Task: estimate the GAM result for ordered BeS0.5Te0.5 in I-42d, no. 122 (+2.4% biaxial strain in the (001) plane).
Answer: calculated bandgap 2.33 eV

Q: What does HSE06 give for NaMoAl2F6 in Fm-3m, no. 225?
A: The calculated density is 3.035 g/cm^3, the nearest-neighbor distance averaged over all atoms is 2.260 angstrom, the a-axis length is 8.563 angstrom and the mean distance between the aluminum site and the 12 closest atoms is 3.029 angstrom.

Q: What does HSE06 give for dicesium plutonium hexachloride in P-3m1, no. 164 (+0.8% biaxial strain in the (11-20) plane)?
A: The calculated bandgap is 3.05 eV.

Task: estimate the r²SCAN result for Ti4TaV3Mn2 in Amm2, no. 38 (+3% uniaxial strain along [100], other dimensions held).
Answer: nearest-neighbor distance averaged over all atoms 2.559 angstrom, shortest V–neighbor distance in the first coordination shell 2.478 angstrom and longest V–neighbour distance in the first coordination sphere 3.314 angstrom

Task: estimate the LDA result for ZrPtGe2 in P4/nmm, no. 129 (on the lattice of ZrCoGe2).
Answer: DOS near EF (about ±0.2 eV) 0.388 states/eV per atom

Q: What does PET-OMat-S (machine-learned potential) give for Be4CdTe5 in I-4m2, no. 119 (+1.6% uniaxial strain along [001], other dimensions held)?
A: The minimum optical phonon frequency ω_min at the Γ point (imaginary modes negative) is 42.53 cm⁻¹.

Task: estimate the PBEsol result for LiScPb2O6 in R3, no. 146 (+1.6% uniaxial strain along [11-20]) (remark: without LO-TO splitting).
Answer: highest phonon wavenumber at q = 0 (without LO–TO splitting) 565 cm⁻¹

Task: estimate the HSE06 result for SrGaTaO5 in C2/c, no. 15 (remark: doubtful: it includes the strain energy of another functional's geometry).
Answer: heat of formation -2.80 eV per atom